Within r²SCAN, hexagonal WCo3 (P-6m2, no. 187) is found to have a magnetization M of 0.00 μB per atom. Fe3IBr7 (P1) was studied in r2SCAN+U+rVV10, where its magnetization M equals 0.00 μB per atom. triclinic C14H16CuF6N8O6S2 (P-1, no. 2) was studied in r2SCAN+rVV10, where its magnetization M equals 0.02 μB per atom. CaMn4O8 (C2/m) was studied in r2SCAN+U, where its magnetization M equals 1.08 μB per atom. Within r²SCAN, rhombohedral Cs2Cd3ScF12 (R-3m, no. 166) is found to have a magnetization M of 0.05 μB per atom. Within r2SCAN+rVV10, monoclinic Na3Bi2VSe6 (C2/m, no. 12) is found to have a magnetization M of 0.17 μB per atom. Within r²SCAN, orthorhombic WFeB (Pnma, no. 62) is found to have a magnetization M of 0.00 μB per atom. rhombohedral Cs4TlCe3Se8 (R-3m, no. 166) was studied in r2SCAN+rVV10, where its magnetization M equals 0.14 μB per atom. Within r²SCAN, triclinic Co4Ni7Ir (P-1, no. 2) is found to have a magnetization M of 1.10 μB per atom. Within r²SCAN, tetragonal TiCo3Ga2 (P4/mmm, no. 123) is found to have a magnetization M of 0.00 μB per atom. monoclinic Sr2CrRuO6 (C2/m, no. 12) was studied in r2SCAN+U, where its magnetization M equals 0.00 μB per atom. Cs2Cu2IrO6 (R-3m) was studied in r2SCAN+U, where its magnetization M equals 0.00 μB per atom. Within r2SCAN+rVV10, Cs2Na2NpS4 (C2/m) is found to have a magnetization M of 0.00 μB per atom. Within r²SCAN, orthorhombic Ca2LaZn2 (Cmcm, no. 63) is found to have a magnetization M of 0.00 μB per atom. Within r²SCAN, tetragonal Ti5Mn2Ga (I4/mmm, no. 139) is found to have a magnetization M of 0.45 μB per atom. Within r²SCAN, hexagonal Zr5MnAs3 (P63/mcm, no. 193) is found to have a magnetization M of 0.21 μB per atom. trigonal MgMn(OH)2Cl2 (P3m1, no. 156) was studied in r2SCAN+U+rVV10, where its magnetization M equals 0.00 μB per atom. triclinic Sr3YCr2O8 (P1, no. 1) was studied in r2SCAN+U, where its magnetization M equals 0.00 μB per atom. Within r²SCAN, cubic HfCoCuSn (F-43m, no. 216) is found to have a magnetization M of 0.00 μB per atom. rhombohedral LiPuF6 (R-3, no. 148) was studied in r2SCAN+U, where its magnetization M equals 0.38 μB per atom. rhombohedral Ag6TcBr12 (R-3, no. 148) was studied in r2SCAN+rVV10, where its magnetization M equals 0.00 μB per atom. monoclinic TlMnNpTe3 (P21/m, no. 11) was studied in r2SCAN+rVV10, where its magnetization M equals 0.00 μB per atom. orthorhombic K4U3O10 (Cmmm, no. 65) was studied in r2SCAN+U, where its magnetization M equals 0.06 μB per atom. Within r²SCAN, ZrNbMn (Imma) is found to have a magnetization M of 0.00 μB per atom. Within r2SCAN+U+rVV10, monoclinic LiTlMn2Cl6 (C2/c, no. 15) is found to have a magnetization M of 0.00 μB per atom. Within r²SCAN, orthorhombic MnIr2Al8 (Immm, no. 71) is found to have a magnetization M of 0.00 μB per atom. Within r²SCAN, hexagonal YRu3Ga2 (P6/mmm, no. 191) is found to have a magnetization M of 0.41 μB per atom. Within r²SCAN, monoclinic PdP3O9 (Cc, no. 9) is found to have a magnetization M of 0.08 μB per atom. Ti2FeNi (P4/mmm) was studied in r²SCAN, where its magnetization M equals 0.11 μB per atom. Within r2SCAN+rVV10, monoclinic Na3TlPa2Se6 (C2/m, no. 12) is found to have a magnetization M of 0.00 μB per atom. tetragonal Zr5Cd3 (P4/mmm, no. 123) was studied in r²SCAN, where its magnetization M equals 0.07 μB per atom. SrNiCr2O8 (R-3) was studied in r2SCAN+U, where its magnetization M equals 0.17 μB per atom.